Calculated properties

Formula	Symmetry	Theory	me* [m₀]
ZrCuSiAs-type AsLaOZn	#129	r²SCAN	0.26